MACE-MPA-0 (machine-learned potential) gives AgCNTe (Pnnm) a volume of 27 Å³ per atom.
r2SCAN gives Ga8P7Sb (I-42m) (+0.8% biaxial strain in the (001) plane) a volume of 21 Å³ per atom.